Calculations on a pair of neutral Mo and Au atoms in vacuum (lowest of the calculated electronic states) with scalar-relativistic r²SCAN yield an energy of the next electron configuration found above the lowest (0.35 Å apart) of 0.80 eV, an energy of the next electron configuration found above the lowest (0.4 Å apart) of 0.06 eV, an energy of the next electron configuration found above the lowest (0.45 Å apart) of 0.08 eV, an energy of the next electron configuration found above the lowest (0.5 Å apart) of 0.65 eV, an energy of the next electron configuration found above the lowest (0.6 Å apart) of 0.05 eV and an energy of the next electron configuration found above the lowest (0.7 Å apart) of 0.06 eV. With scalar-relativistic r²SCAN, we obtain for a pair of neutral O and Zr atoms in vacuum (lowest of the calculated electronic states) an energy of the next electron configuration found above the lowest (1.3 Å apart) of 0.46 eV, an energy of the next electron configuration found above the lowest (1.4 Å apart) of 0.48 eV and an energy of the next electron configuration found above the lowest (1.5 Å apart) of 0.02 eV. Calculations on an isolated pair of neutral Xe and Ba atoms (lowest electronic state found) with scalar-relativistic r²SCAN yield an energy of the next electron configuration found above the lowest (3.5 Å apart) of 0.40 eV, an energy of the next electron configuration found above the lowest (3.75 Å apart) of 0.40 eV, an energy of the next electron configuration found above the lowest (4 Å apart) of 0.41 eV and an energy of the next electron configuration found above the lowest (4.4 Å apart) of 0.45 eV. Calculations on a pair of neutral Cr and Tl atoms in vacuum (lowest of the calculated electronic states) with scalar-relativistic r²SCAN yield an energy of the next electron configuration found above the lowest (0.3 Å apart) of 0.05 eV, an energy of the next electron configuration found above the lowest (0.6 Å apart) of 0.24 eV, an energy of the next electron configuration found above the lowest (0.7 Å apart) of 0.30 eV, an energy of the next electron configuration found above the lowest (0.8 Å apart) of 0.46 eV, an energy of the next electron configuration found above the lowest (0.9 Å apart) of 0.47 eV and an energy of the next electron configuration found above the lowest (1 Å apart) of 0.21 eV. Calculations on a pair of neutral Sc and Cr atoms in vacuum (lowest of the calculated electronic states) with scalar-relativistic r²SCAN yield an energy of the next electron configuration found above the lowest (1.3 Å apart) of 0.38 eV, an energy of the next electron configuration found above the lowest (1.4 Å apart) of 0.17 eV, an energy of the next electron configuration found above the lowest (1.5 Å apart) of 0.65 eV, an energy of the next electron configuration found above the lowest (1.8 Å apart) of 0.75 eV and an energy of the next electron configuration found above the lowest (2 Å apart) of 0.49 eV. Calculations on a pair of neutral Al and Ti atoms in vacuum (lowest of the calculated electronic states) with scalar-relativistic r²SCAN yield an energy of the next electron configuration found above the lowest (2 Å apart) of 0.44 eV and an energy of the next electron configuration found above the lowest (2.2 Å apart) of 0.58 eV. With scalar-relativistic r²SCAN, we obtain for a pair of neutral He and Mo atoms in vacuum (lowest of the calculated electronic states) an energy of the next electron configuration found above the lowest (0.07 Å apart) of 0.29 eV, an energy of the next electron configuration found above the lowest (0.1 Å apart) of 0.49 eV, an energy of the next electron configuration found above the lowest (0.125 Å apart) of 0.56 eV, an energy of the next electron configuration found above the lowest (0.15 Å apart) of 0.58 eV, an energy of the next electron configuration found above the lowest (0.2 Å apart) of 0.63 eV and an energy of the next electron configuration found above the lowest (0.25 Å apart) of 0.60 eV. Calculations on an isolated pair of neutral V and Xe atoms (lowest electronic state found) with scalar-relativistic r²SCAN yield an energy of the next electron configuration found above the lowest (1.5 Å apart) of 0.64 eV, an energy of the next electron configuration found above the lowest (1.6 Å apart) of 0.50 eV, an energy of the next electron configuration found above the lowest (1.8 Å apart) of 0.44 eV, an energy of the next electron configuration found above the lowest (2 Å apart) of 0.50 eV, an energy of the next electron configuration found above the lowest (2.2 Å apart) of 0.45 eV and an energy of the next electron configuration found above the lowest (2.4 Å apart) of 0.30 eV. Calculations on a pair of neutral Sr and I atoms in vacuum (lowest of the calculated electronic states) with scalar-relativistic r²SCAN yield an energy of the next electron configuration found above the lowest (0.35 Å apart) of 0.80 eV, an energy of the next electron configuration found above the lowest (0.4 Å apart) of 0.87 eV, an energy of the next electron configuration found above the lowest (0.45 Å apart) of 0.84 eV, an energy of the next electron configuration found above the lowest (0.5 Å apart) of 0.51 eV, an energy of the next electron configuration found above the lowest (0.6 Å apart) of 0.52 eV and an energy of the next electron configuration found above the lowest (1 Å apart) of 0.72 eV. With scalar-relativistic r²SCAN, we obtain for a pair of neutral Mg and Sb atoms in vacuum (lowest of the calculated electronic states) an energy of the next electron configuration found above the lowest (2.6 Å apart) of 0.21 eV. With scalar-relativistic r²SCAN, we obtain for a pair of neutral Cl and Fe atoms in vacuum (lowest of the calculated electronic states) an energy of the next electron configuration found above the lowest (1.6 Å apart) of 0.65 eV and an energy of the next electron configuration found above the lowest (1.8 Å apart) of 0.46 eV. Calculations on a pair of neutral Si and Ru atoms in vacuum (lowest of the calculated electronic states) with scalar-relativistic r²SCAN yield an energy of the next electron configuration found above the lowest (0.8 Å apart) of 0.62 eV, an energy of the next electron configuration found above the lowest (0.9 Å apart) of 0.54 eV, an energy of the next electron configuration found above the lowest (1 Å apart) of 0.52 eV, an energy of the next electron configuration found above the lowest (1.3 Å apart) of 0.87 eV, an energy of the next electron configuration found above the lowest (1.4 Å apart) of 0.16 eV and an energy of the next electron configuration found above the lowest (1.5 Å apart) of 0.21 eV. Calculations on a pair of neutral Ca and Br atoms in vacuum (lowest of the calculated electronic states) with scalar-relativistic r²SCAN yield an energy of the next electron configuration found above the lowest (1.2 Å apart) of 0.12 eV and an energy of the next electron configuration found above the lowest (1.3 Å apart) of 0.20 eV. With scalar-relativistic r²SCAN, we obtain for a pair of neutral Ni and Rb atoms in vacuum (lowest of the calculated electronic states) an energy of the next electron configuration found above the lowest (2 Å apart) of 0.51 eV and an energy of the next electron configuration found above the lowest (2.2 Å apart) of 0.09 eV. Calculations on an isolated pair of neutral Be and Rb atoms (lowest electronic state found) with scalar-relativistic r²SCAN yield an energy of the next electron configuration found above the lowest (0.9 Å apart) of 0.06 eV, an energy of the next electron configuration found above the lowest (1 Å apart) of 0.04 eV, an energy of the next electron configuration found above the lowest (1.1 Å apart) of 0.09 eV, an energy of the next electron configuration found above the lowest (1.2 Å apart) of 0.23 eV, an energy of the next electron configuration found above the lowest (1.3 Å apart) of 0.34 eV and an energy of the next electron configuration found above the lowest (1.4 Å apart) of 0.40 eV. Calculations on an isolated pair of neutral Kr and La atoms (lowest electronic state found) with scalar-relativistic r²SCAN yield an energy of the next electron configuration found above the lowest (1.1 Å apart) of 0.31 eV, an energy of the next electron configuration found above the lowest (1.2 Å apart) of 0.02 eV, an energy of the next electron configuration found above the lowest (1.3 Å apart) of 0.15 eV, an energy of the next electron configuration found above the lowest (1.4 Å apart) of 0.45 eV, an energy of the next electron configuration found above the lowest (1.5 Å apart) of 0.49 eV and an energy of the next electron configuration found above the lowest (1.6 Å apart) of 0.06 eV. With scalar-relativistic r²SCAN, we obtain for an isolated pair of neutral Sn and Ba atoms (lowest electronic state found) an energy of the next electron configuration found above the lowest (0.35 Å apart) of 0.37 eV, an energy of the next electron configuration found above the lowest (0.6 Å apart) of 0.22 eV, an energy of the next electron configuration found above the lowest (0.8 Å apart) of 0.72 eV, an energy of the next electron configuration found above the lowest (0.9 Å apart) of 0.08 eV, an energy of the next electron configuration found above the lowest (1 Å apart) of 0.78 eV and an energy of the next electron configuration found above the lowest (2.2 Å apart) of 0.75 eV. With scalar-relativistic r²SCAN, we obtain for a pair of neutral Br and Hg atoms in vacuum (lowest of the calculated electronic states) an energy of the next electron configuration found above the lowest (0.35 Å apart) of 0.30 eV, an energy of the next electron configuration found above the lowest (0.4 Å apart) of 0.44 eV, an energy of the next electron configuration found above the lowest (0.45 Å apart) of 0.67 eV, an energy of the next electron configuration found above the lowest (0.5 Å apart) of 0.36 eV and an energy of the next electron configuration found above the lowest (0.6 Å apart) of 0.90 eV. With scalar-relativistic r²SCAN, we obtain for a pair of neutral Sc and Sr atoms in vacuum (lowest of the calculated electronic states) an energy of the next electron configuration found above the lowest (0.7 Å apart) of 0.46 eV, an energy of the next electron configuration found above the lowest (0.8 Å apart) of 0.31 eV, an energy of the next electron configuration found above the lowest (0.9 Å apart) of 0.73 eV, an energy of the next electron configuration found above the lowest (1 Å apart) of 0.49 eV, an energy of the next electron configuration found above the lowest (1.1 Å apart) of 0.69 eV and an energy of the next electron configuration found above the lowest (1.2 Å apart) of 0.03 eV. With scalar-relativistic r²SCAN, we obtain for a pair of neutral Cu and Ta atoms in vacuum (lowest of the calculated electronic states) an energy of the next electron configuration found above the lowest (1.3 Å apart) of 0.28 eV, an energy of the next electron configuration found above the lowest (1.4 Å apart) of 0.02 eV, an energy of the next electron configuration found above the lowest (1.5 Å apart) of 0.22 eV, an energy of the next electron configuration found above the lowest (1.6 Å apart) of 0.26 eV, an energy of the next electron configuration found above the lowest (1.8 Å apart) of 0.27 eV and an energy of the next electron configuration found above the lowest (2 Å apart) of 0.21 eV. Calculations on a pair of neutral Sb and Ir atoms in vacuum (lowest of the calculated electronic states) with scalar-relativistic r²SCAN yield an energy of the next electron configuration found above the lowest (0.45 Å apart) of 0.27 eV, an energy of the next electron configuration found above the lowest (0.5 Å apart) of 0.28 eV, an energy of the next electron configuration found above the lowest (0.6 Å apart) of 0.77 eV, an energy of the next electron configuration found above the lowest (0.7 Å apart) of 0.93 eV, an energy of the next electron configuration found above the lowest (0.8 Å apart) of 0.99 eV and an energy of the next electron configuration found above the lowest (1 Å apart) of 0.95 eV. Calculations on the Be + Be system (two neutral atoms in free space) (lowest of the calculated electronic states) with scalar-relativistic r²SCAN yield an energy of the next electron configuration found above the lowest (0.5 Å apart) of 0.94 eV, an energy of the next electron configuration found above the lowest (0.6 Å apart) of 0.76 eV, an energy of the next electron configuration found above the lowest (0.7 Å apart) of 0.78 eV, an energy of the next electron configuration found above the lowest (0.8 Å apart) of 0.98 eV, an energy of the next electron configuration found above the lowest (1.2 Å apart) of 0.99 eV and an energy of the next electron configuration found above the lowest (1.3 Å apart) of 0.44 eV. With scalar-relativistic r²SCAN, we obtain for a pair of neutral H and Mg atoms in vacuum (lowest of the calculated electronic states) an energy of the next electron configuration found above the lowest (0.05 Å apart) of 0.17 eV, an energy of the next electron configuration found above the lowest (0.07 Å apart) of 0.28 eV, an energy of the next electron configuration found above the lowest (0.1 Å apart) of 0.44 eV, an energy of the next electron configuration found above the lowest (0.125 Å apart) of 0.53 eV, an energy of the next electron configuration found above the lowest (0.15 Å apart) of 0.57 eV and an energy of the next electron configuration found above the lowest (0.2 Å apart) of 0.57 eV. With scalar-relativistic r²SCAN, we obtain for a pair of neutral Ti and Zn atoms in vacuum (lowest of the calculated electronic states) an energy of the next electron configuration found above the lowest (0.2 Å apart) of 0.31 eV, an energy of the next electron configuration found above the lowest (0.35 Å apart) of 0.01 eV, an energy of the next electron configuration found above the lowest (0.4 Å apart) of 0.91 eV, an energy of the next electron configuration found above the lowest (0.45 Å apart) of 0.47 eV, an energy of the next electron configuration found above the lowest (0.5 Å apart) of 0.01 eV and an energy of the next electron configuration found above the lowest (1.2 Å apart) of 0.50 eV. Calculations on an isolated pair of neutral Y and Pb atoms (lowest electronic state found) with scalar-relativistic r²SCAN yield an energy of the next electron configuration found above the lowest (1 Å apart) of 0.76 eV, an energy of the next electron configuration found above the lowest (1.1 Å apart) of 0.74 eV, an energy of the next electron configuration found above the lowest (1.2 Å apart) of 0.76 eV, an energy of the next electron configuration found above the lowest (1.3 Å apart) of 0.76 eV, an energy of the next electron configuration found above the lowest (1.4 Å apart) of 0.31 eV and an energy of the next electron configuration found above the lowest (1.5 Å apart) of 0.11 eV. Calculations on a pair of neutral In and Xe atoms in vacuum (lowest of the calculated electronic states) with scalar-relativistic r²SCAN yield an energy of the next electron configuration found above the lowest (0.35 Å apart) of 0.36 eV, an energy of the next electron configuration found above the lowest (0.5 Å apart) of 0.53 eV, an energy of the next electron configuration found above the lowest (0.6 Å apart) of 0.65 eV, an energy of the next electron configuration found above the lowest (0.7 Å apart) of 0.22 eV, an energy of the next electron configuration found above the lowest (0.8 Å apart) of 0.02 eV and an energy of the next electron configuration found above the lowest (0.9 Å apart) of 0.17 eV. With scalar-relativistic r²SCAN, we obtain for a pair of neutral Ga and Ta atoms in vacuum (lowest of the calculated electronic states) an energy of the next electron configuration found above the lowest (1.8 Å apart) of 0.19 eV, an energy of the next electron configuration found above the lowest (2 Å apart) of 0.04 eV, an energy of the next electron configuration found above the lowest (2.2 Å apart) of 0.17 eV and an energy of the next electron configuration found above the lowest (2.4 Å apart) of 0.02 eV. Calculations on a pair of neutral In and Ta atoms in vacuum (lowest of the calculated electronic states) with scalar-relativistic r²SCAN yield an energy of the next electron configuration found above the lowest (0.4 Å apart) of 0.77 eV, an energy of the next electron configuration found above the lowest (0.45 Å apart) of 0.13 eV, an energy of the next electron configuration found above the lowest (0.5 Å apart) of 0.28 eV, an energy of the next electron configuration found above the lowest (0.6 Å apart) of 0.08 eV, an energy of the next electron configuration found above the lowest (0.7 Å apart) of 0.77 eV and an energy of the next electron configuration found above the lowest (0.8 Å apart) of 0.37 eV. With scalar-relativistic r²SCAN, we obtain for a pair of neutral Ne and Hg atoms in vacuum (lowest of the calculated electronic states) an energy of the next electron configuration found above the lowest (1.1 Å apart) of 0.89 eV and an energy of the next electron configuration found above the lowest (1.2 Å apart) of 0.09 eV. Calculations on a pair of neutral Kr and In atoms in vacuum (lowest of the calculated electronic states) with scalar-relativistic r²SCAN yield an energy of the next electron configuration found above the lowest (0.8 Å apart) of 0.41 eV, an energy of the next electron configuration found above the lowest (2.8 Å apart) of 0.97 eV, an energy of the next electron configuration found above the lowest (3 Å apart) of 0.70 eV, an energy of the next electron configuration found above the lowest (3.25 Å apart) of 0.44 eV and an energy of the next electron configuration found above the lowest (3.5 Å apart) of 0.27 eV. With scalar-relativistic r²SCAN, we obtain for a pair of neutral Be and B atoms in vacuum (lowest of the calculated electronic states) an energy of the next electron configuration found above the lowest (1 Å apart) of 0.47 eV, an energy of the next electron configuration found above the lowest (1.1 Å apart) of 0.43 eV and an energy of the next electron configuration found above the lowest (1.5 Å apart) of 0.78 eV. With scalar-relativistic r²SCAN, we obtain for a pair of neutral Ni and Tl atoms in vacuum (lowest of the calculated electronic states) an energy of the next electron configuration found above the lowest (1.3 Å apart) of 0.58 eV, an energy of the next electron configuration found above the lowest (1.4 Å apart) of 0.08 eV, an energy of the next electron configuration found above the lowest (1.5 Å apart) of 0.55 eV, an energy of the next electron configuration found above the lowest (1.6 Å apart) of 0.89 eV, an energy of the next electron configuration found above the lowest (1.8 Å apart) of 0.64 eV and an energy of the next electron configuration found above the lowest (2 Å apart) of 0.08 eV.